Q: What does rev-vdW-DF2 give for OH adsorbed on bare CoSi2(111), ending in a Si-Co-Si trilayer (coverage 0.91 per nm², intact)?
A: The shortest bond from adsorbate O to surface Si is 1.73 Å.

Task: estimate the RPBE result for the OH/NiSi(010) adsorption system, bare substrate, Pnma axes with b < a and b < c (intact molecule, surface coverage 0.89 nm^-2) (remark: the thin slab distorts; the surface is metastable, as it has a lower form).
Answer: shortest bond from adsorbate O to surface Si 1.68 Å

Task: estimate the r²SCAN+rVV10 result for atomic O adsorbed on dried amorphous SiO2, with strained, exposed Si and 1.4 free OH per nm² (adsorbate density 0.69 nm^-2) (remark: one small patch, and a learned potential made the glass; the surface is metastable, as it has a lower form; a bond of the surface opens).
Answer: shortest bond from adsorbate O to surface Si 1.67 Å and shortest bond from adsorbate O to surface O 1.49 Å

Task: estimate the rev-vdW-DF2 result for SiI3OC(CH3)(CHC(CH3)(O)) adsorbed on Si-terminated MnP-type RhSi(011) (axes b < a < c) (remark: a lower, chelated state may have been missed).
Answer: shortest bond from adsorbate O to surface Si 1.71 Å, shortest bond from adsorbate C to surface Si 1.96 Å, shortest bond from adsorbate I to surface Si 2.93 Å, shortest bond from adsorbate I to surface Rh 2.82 Å, longest C-C bond length within the adsorbate 1.52 Å and longest C-O bond length within the adsorbate 1.46 Å

Task: estimate the rev-vdW-DF2 result for SiH2OH adsorbed on Si-terminated tetragonal MoSi2(112).
Answer: shortest bond from adsorbate O to surface Si 1.82 Å, shortest bond from adsorbate Si to surface Mo 2.51 Å, shortest bond from adsorbate Si to surface Si 2.65 Å, O-H bond length within the adsorbate 0.98 Å, O-Si bond length within the adsorbate 1.89 Å and Si-H bond length within the adsorbate 1.50 Å